Computed values

| Formula | System | Functional | Remark | Result |
|---|---|---|---|---|
| p(2×1)-O/Mo(110) (0.5 ML, threefold hollow) | O atom (bonded to Mo, and to 3 Mo of the surface) of intact adsorbed MoO2Cl2, surface coverage 0.89 nm⁻² | r²SCAN+rVV10 | partly dissociated, with a bond stretched by over 18% | bond length O-Mo 2.07 Å; shortest bond length O-Mo (to the surface) 2.04 Å; longest bond length O-Mo (to the surface) 2.20 Å; height above the adsorbate-free surface's top heavy atom 0.2 Å |
| bare monoclinic ZrO2(-111) | O atom (bonded to Mo) of intact adsorbed MoO2Cl2, coverage 0.75 per nm² | r²SCAN+rVV10 | at best metastable, as a reacted form is lower | bond length O-Mo 1.67 Å; height above the adsorbate-free surface's top heavy atom 2.8 Å |
| TiN(111) slab capped by a complete O plane in place of the next N plane, with one O–H bond per three capping O atoms | O atom (bonded to Mo, and to Ti of the surface; accepting an H bond from O) of intact adsorbed MoOCl4, surface coverage 1.08 nm⁻² | r²SCAN+rVV10 | an idealized termination; a bond of the surface opens | bond length O-Mo 1.87 Å; bond length O-Ti (to the surface) 1.91 Å; hydrogen-bond length from H to its acceptor (accepted from O) 1.61 Å; height above the adsorbate-free surface's top heavy atom 2.0 Å |
| HfO2(-111) (monoclinic, fluorinated, F coverage 18.3 nm⁻²) | O atom (bonded to Mo) of intact adsorbed MoO2Cl2, surface coverage 0.76 nm⁻² | r²SCAN+rVV10 | the surface is metastable, as it has a lower form; a bond of the surface opens | bond length O-Mo 1.66 Å; height above the adsorbate-free surface's top heavy atom 1.2 Å |
| bare Si(100), with buckled dimers (p(2×2)) | O atom (in ClMoO2; bonded to Mo) of the adsorbed product of the step MoO2Cl2 → MoO2Cl* + Cl*, coverage 0.85 per nm² | r²SCAN+rVV10 | the product may have lower forms | bond length O-Mo 1.66 Å; height above the adsorbate-free surface's top heavy atom 3.0 Å |
| Si0.5Ge0.5(100), with OH on each dimer's Si and H on its Ge, on alternate sides of the row | O atom (bonded to Mo; one of 2 alike) of intact adsorbed MoO2Cl2, coverage 0.82 per nm² | r²SCAN+rVV10 | one random arrangement of the alloy; at best metastable, as a reacted form is lower | bond length O-Mo 1.67 Å; height above the adsorbate-free surface's top heavy atom 2.9 Å |
| clean Al(111) | O atom (in ClMoO2; bonded to Mo, and to Al of the surface; one of 2 alike) of the adsorbed product of the step MoO2Cl2 → MoO2Cl* + Cl*, surface coverage 0.91 nm⁻² | r²SCAN+rVV10 | not fully relaxed in its magnetic state; the product may have lower forms | bond length O-Mo 1.83 Å; bond length O-Al (to the surface) 1.82 Å; height above the adsorbate-free surface's top heavy atom 2.0 Å |
| clean Rh(111) | O atom (in MoO2; bonded to Mo) of the adsorbed product of the step MoO2Cl* → MoO2* + Cl* (earlier: MoO2Cl2 dissociates at its bond to Cl), surface coverage 1.01 nm⁻² | r²SCAN+rVV10 | the product may have lower forms | bond length O-Mo 1.70 Å; height above the adsorbate-free surface's top heavy atom 3.4 Å |